Simulation summary

DFT (PBEsol) run on AgI₆LiPb₂ in R3, external pressure of 6 GPa (remark: without LO-TO splitting) finished: top zone-centre optical mode = 319 cm⁻¹
MACE-MPA-0 (machine-learned potential) run on AlNZr₂ in R3m finished: V/N = 16 A^3/atom
DFT (r2SCAN) run on AgGa₂SrZn in I4̄m2 finished: density ρ = 6.320 g/cm3, nearest-neighbor distance averaged over all atoms = 2.750 angstrom, lattice parameter along the a axis = 4.447 angstrom, cell parameter along the c axis = 10.64 angstrom, average Ag-site bond length (4 nearest neighbors) = 2.616 angstrom
DFT (PBEsol) run on A15 Nb₃Rh, (001)-plane biaxial strain: +1.5%, cell clamped out of plane (remark: without LO-TO splitting) finished: top zone-centre optical mode = 281 cm⁻¹
DFT (PBEsol) run on AlC₂Ti in P4/mmm finished: D(E) averaged from about 0.2 eV below to about 0.2 eV above EF = 0.518 states/eV per atom, ⟨vF⟩ = 4.342 10⁵ m/s, G_Hill = 110.6 GPa, isotropic Young's modulus in the Voigt–Reuss–Hill (VRH) scheme = 285.4 GPa, second-order elastic constant C11 = 393.4 GPa, second-order elastic constant C12 = 174.5 GPa
PET-MAD-S 1.6+D3(BJ) (machine-learned potential) run on AlCu₂InTe₄ in I4̄ finished: formation energy from the elements = -0.4 eV atom⁻¹
PET-MAD-S 1.6 (machine-learned potential) run on AuHf₆Pd₂W₃ in Cmmm finished: V/N = 18 A^3/atom
DFT (r2SCAN) run on Cu₂GaO₄Sc in P3̄m1 finished: frequency of the lowest Γ-point optical mode (negative values denote imaginary frequencies) = 50.71 cm⁻¹, isotropic average of the lattice thermal conductivity tensor at 300 K = 17.60 W/mK, κL (⊥ c, 300 K) = 13.89 W/mK, phonon thermal conductivity along the c-axis at 300 K = 25.02 W/mK, average κL at 300 K (isotopically pure) = 17.89 W/mK
r²SCAN+D3(BJ) run on AgO₂RbZn in I4mm finished: formation energy from the elements = -0.9 eV atom⁻¹
r²SCAN-L run on BiI₂LaO₂ in P4mm finished: me* = 0.28 mₑ
DFT (r2SCAN) run on Hg₂MgS₄Zn in R3m (remark: without LO-TO splitting) finished: top zone-centre optical mode = 371 cm⁻¹
PBEsol+D3 run on Al₄Ca in I4/mmm finished: D(E) averaged from about 0.2 eV below to about 0.2 eV above EF = 0.325 states/eV per atom
HSE06+D3(BJ) run on AsSiTe₂Zr₂ in P4̄m2, (001)-plane biaxial strain: +2.25%, cell clamped out of plane finished: frequency of the lowest Γ-point optical mode (negative values denote imaginary frequencies) = 76.77 cm⁻¹
hybrid DFT (HSE06) run on ZnPt2In in Pmm2 finished: aggregate shear-wave velocity VS = 1.470 km/s, θD from the mean sound velocity = 196.5 K
SevenNet-0 (machine-learned potential) run on AgRbSi₂ in P4/mmm (remark: doubtful: it relaxed to a cell whose proportions differ from the given one's by over 8%) finished: second-order elastic constant C11 = 10.70 GPa, second-order elastic constant C12 = 13.74 GPa, second-order elastic constant C13 = 6.82 GPa, second-order elastic constant C33 = 198.1 GPa, second-order elastic constant C44 = -4.63 GPa
sX-LDA run on Ge6Se2Te3S in C2 finished: computed Eg (direct) = 0.278 eV
DFT (r2SCAN) run on Al₃CaFe₂ in P4/mmm (remark: without LO-TO splitting) finished: top zone-centre optical mode = 364 cm⁻¹
DFT (r2SCAN) run on HfPt₃ in Pm3̄m, using the VPt₃ cell parameters finished: nearest-neighbor distance averaged over all atoms = 2.757 angstrom, average Hf-site bond length (12 nearest neighbors) = 2.757 angstrom
hybrid DFT (HSE06) run on BaLaO₆RuSr in R3 (remark: not the ground state) finished: computed band-gap energy = 2.3 eV
WC run on In2S3 in R-3c, +1% biaxial strain in the (10-10) plane finished: energy relative to the unstrained structure = 1.638 meV atom⁻¹, average in-plane normal stress (+ tensile, − compressive) = 1.049 GPa
PET-OMat-S (machine-learned potential) run on SiTiZr in P6̄2m finished: G_Hill = 70.38 GPa, isotropic Young's modulus in the Voigt–Reuss–Hill (VRH) scheme = 178.4 GPa, second-order elastic constant C11 = 217.5 GPa, second-order elastic constant C12 = 80.80 GPa, second-order elastic constant C13 = 95.34 GPa, second-order elastic constant C33 = 176.7 GPa
MGGAC run on AgAsCu₂Te₄ in Pmn2₁ finished: D(E) averaged from about 0.4 eV below to about 0.4 eV above EF = 0.253 states/eV per atom
DFT (r2SCAN) run on AlGaIn₃P₅ in Cm, external pressure of 6 GPa finished: static dielectric constant = 11
hybrid DFT (HSE06) run on Zn2Ge in Fm-3m finished: bulk elastic modulus = 68 GPa